Q: What does DFT-r2SCAN give for KTiS2 in R-3m?
A: The real relative permittivity (n² − k²) at 633 nm is 5.7 and the absorptive part ε_2 of the complex permittivity for 633 nm light is 0.41.

Q: What does DFT-r2SCAN give for Sc3Ni7Cu2 in R-3m?
A: The real relative permittivity (n² − k²) at 633 nm is -10 and the absorptive part ε_2 of the complex permittivity for 633 nm light is 23.

Q: What does DFT-r2SCAN give for La2YAg3 in P4/mmm?
A: The real relative permittivity (n² − k²) at 633 nm is -4.5 and the absorptive part ε_2 of the complex permittivity for 633 nm light is 9.4.

Q: What does DFT-r2SCAN give for BaRhSiN in P4/nmm?
A: The real relative permittivity (n² − k²) at 633 nm is 7.5 and the absorptive part ε_2 of the complex permittivity for 633 nm light is 12.

Task: estimate the DFT-r2SCAN result for ordered Sr0.5Ca0.5Zn in Fm-3m.
Answer: real relative permittivity (n² − k²) at 633 nm -5.7 and absorptive part ε_2 of the complex permittivity for 633 nm light 13

Task: estimate the DFT-r2SCAN result for Zn2Ga3Al7 in P2/m.
Answer: real relative permittivity (n² − k²) at 633 nm -55 and absorptive part ε_2 of the complex permittivity for 633 nm light 27

Task: estimate the DFT-r2SCAN result for Y2RuSn2 in C2/m.
Answer: real relative permittivity (n² − k²) at 633 nm 1.9 and absorptive part ε_2 of the complex permittivity for 633 nm light 17

Task: estimate the DFT-r2SCAN result for Ca2MgNi4As3 in P-4m2.
Answer: real relative permittivity (n² − k²) at 633 nm -3.8 and absorptive part ε_2 of the complex permittivity for 633 nm light 12